Computed values

[PET-OMat-S (machine-learned potential)] Ag3 Cu3 Sn2 (Pm): formation energy = 0.12 eV per atom
[DFT (PBE)] Zr3W3Zn4 (Amm2): formation energy = 0.14 eV per atom
[DFT (PBE)] Ba2 Li1 Na1 P2 (P6̄2m): formation energy = -0.82 eV per atom
[SevenNet-0 (machine-learned potential)] Ba3 F2 In2 O5 (I4/mmm): formation energy = -2.51 eV per atom
[DFT-LDA] Cd1 S1 Se1 Zn1 (R3m) (remark: doubtful: it includes the strain energy of another functional's geometry): formation energy = -0.63 eV per atom
[MACE-MPA-0 (machine-learned potential)] HfZrO4 (P-4m2): formation energy = -3.59 eV per atom
[AM05] Ag2 Bi1 In2 (Cm): formation energy = 0.07 eV per atom
[AM05] K2TaNbO6 (P4/mmm): formation energy = -2.56 eV per atom
[PW91] C2 Sc1 Ta1 (P6₃/mmc) (remark: doubtful: it includes the strain energy of another functional's geometry): formation energy = -0.70 eV per atom
[DFT (PBE)] gadolinium orthogallate (C2/m): formation energy = -2.53 eV per atom
[SevenNet-0 (machine-learned potential)] ZrTiO4 (P-4m2): formation energy = -3.09 eV per atom [experiment: ZrTiO4 (Pbcn): formation enthalpy -2024.1 kJ/mol (298 K)]
[DFT (PBEsol)] Li1 S2 Zr1 (R3m) (remark: doubtful: it includes the strain energy of another functional's geometry): formation energy = -1.60 eV per atom
[DFT (PBEsol)] In1 N8 Sc1 Y6 (C2/m) (remark: doubtful: it includes the strain energy of another functional's geometry): formation energy = -1.67 eV per atom
[DFT (PBEsol)] Al1 Ga1 In1 P3 (P3m1): formation energy = -0.36 eV per atom
[SevenNet-0 (machine-learned potential)] Mo3 Re1 S8 (Imm2) (remark: doubtful: it includes the strain energy of another functional's geometry): formation energy = -0.75 eV per atom
[DFT (PBE)] Fe4CoPtNi2 (P4mm): formation energy = 0.00 eV per atom
[r2SCAN meta-GGA] Ba1 Bi2 (Cmcm): formation energy = -0.76 eV per atom
[r2SCAN meta-GGA] Ge1 Pt3 Si2 Ti3 (P6̄2m): formation energy = -0.96 eV per atom
[r2SCAN+rVV10] Ag1 La1 (Pm3̄m): formation energy = -0.26 eV per atom
[PET-OMAD-S (machine-learned potential)] Mo1 S2 Se2 Ta1 (P3m1) (remark: doubtful: it includes the strain energy of another functional's geometry): formation energy = -0.90 eV per atom
[AM05] Pt1 Sc1 Zn1 (Cmcm) (remark: doubtful: it includes the strain energy of another functional's geometry): formation energy = -0.92 eV per atom
[r2SCAN meta-GGA] Ag1 Bi1 F4 (Cmmm): formation energy = -2.00 eV per atom
[DFT (PBE)] B12 Ho6 Ni5 Sm2 (C2/m): formation energy = -0.35 eV per atom
[DFT (PBE)] W6C5 (C2/m): formation energy = 0.09 eV per atom